{"compound": "OH-terminated amorphous SiO2 (4.1 OH nm⁻²)", "system": "reaction O-H* + Ru(tmm)(CO)3 → O-Ru(CO)3(tmm·H)* (Ru(tmm)(CO)3 = tricarbonyl(trimethylenemethane)ruthenium) at a full inhibitor layer of (3-aminopropyl)triethoxysilane (bound by APTES + H* → SiC7H18NO2* + C2H6O; 1.4 per nm²), 1.45 nm² cell", "method": "ωB97M-V//r²SCAN+rVV10", "remark": "not checked against measurements; an unconfirmed saddle; one patch of a glass that a learned potential made; the slab has a lower form", "ETS relative to the separated reactants [eV]": 1.26, "barrier height measured from the adsorbed state [eV]": 1.93, "ΔETS, inhibited minus uninhibited surface, each at its best site [eV]": 1.13}